| Formula | System | Functional | Remark | Result |
|---|---|---|---|---|
| (0001)-oriented beta-Si3N4 with surface concentrations of 6.0 NH2/nm2 and 6.0 NH/nm2 | reaction N-H* + Zr(OMe)4 → N-Zr(OMe)3* + MeOH (first ligand exchange), 1.50 nm² cell | r2SCAN+rVV10 | charges from the smooth valence density | Bader charge on the reacting H atom in the transition state 0.57 e; Bader charge on the reacting Zr atom in the transition state 2.59 e; Bader charge on the reacting O atom in the transition state -1.24 e |
| hydroxylated anatase TiO2(001) surface with a terminal OH density of 4.7 nm⁻² | reaction O-H* + O-Ti(OMe)3* → (O)2Ti(OMe)2* + MeOH (later ligand exchange; following O-H* + Ti(OMe)4 → O-Ti(OMe)3* + MeOH; the grafted Ti is bonded to one O and one OH of the surface), 1.28 nm² cell | r2SCAN+rVV10 | - | Bader charge of the reacting H atom at the transition state 0.64 e; Bader charge of the reacting Ti atom at the transition state 2.31 e |
| β-phase Ga2O3(010) surface after hydroxylation, with areal densities of 5.8 nm⁻² for terminal OH and 5.8 nm⁻² for bridging OH | reaction O-H* + In(NMe2)3 → O-In(NMe2)2* + HNMe2 (first ligand exchange), 1.37 nm² cell | r2SCAN+rVV10 | - | Bader charge of the reacting H atom at the transition state 0.57 e; Bader charge of the reacting In atom at the transition state 1.70 e; Bader charge of the reacting N atom at the transition state -1.18 e |
| (110)-oriented IrO2 with a clean surface | etch step *OH + *OH → *O + H2O(g) (H2O forming from OH and a neighbouring OH; once the site has reacted with 2 HF), 1.20 nm² cell | r2SCAN+rVV10 | - | Bader charge of the reacting H atom at the transition state 0.62 e |